DFT results

According to r2SCAN+rVV10, PdAlF5 (Imma) (spin-restricted) has a shear modulus of 19.2 GPa and a Young's modulus of 50.1 GPa. According to r2SCAN, Co2HfIn (Fm-3m) has a magnetic moment of 0.00 μB/atom. According to r2SCAN, Fe3Be8Al (I-42d) has a largest atomic moment of 2.56 μB, a magnetisation of 0.61 T, a size of the spin polarisation at Fermi level of 34 % and a lead of parallel spins over the best other order of 20 meV per magnetic atom. At the r2SCAN level, CeGa2 (P6/mmm) shows a volume of 22.6 Å³/atom. According to r2SCAN+rVV10, CsSnI2Br (Pnma) has a magnetic moment of 0.00 μB/atom. At the r2SCAN+rVV10 level, Ba2BeBiN (P2_1/m) (spin-restricted) shows a volume of 34.1 Å³/atom. At the r2SCAN level, ZrTiGa (P4/nmm) shows a volume of 18.7 Å³/atom. When BaI2 (Pnma) is measured, the cohesive energy is 237 kcal/mol. When BaI2 (orthorhombic, Pnma) is measured, the density is 5.236 g/cm³. At the r2SCAN level, hexagonal barium iodide shows a density of 5.07 g/cm³ and a cohesive energy of 3.60 eV/atom. According to HSE06, MnV2O5 (C2/c) has a band gap by HSE06 of 1.02 eV. According to LDA against the same mixture, UMo4Ir15 (R-3m) (compare: mixture) has an energy in LDA above the mixture of its competing phases of 38 meV per atom. According to r2SCAN, CrGe (chromium monogermanide) (Amm2) has a formation energy of 0.05 eV/atom. At the r2SCAN level, LiYSb2 (P4/nmm) (no spin) shows a bulk modulus of 55 GPa. According to r2SCAN, MoMnP (Pnma) has a volume of 12.7 Å³/atom. At the r2SCAN level, La2MgZn2 (P4/mbm) (spin-restricted) shows a formation energy of -0.25 eV/atom. According to r2SCAN+rVV10, CrSCl (chromium sulfide chloride) (P3m1) has a formation energy of -1.28 eV/atom. At the r2SCAN level, Co2TaSn (Fm-3m) shows a formation energy of -0.10 eV/atom.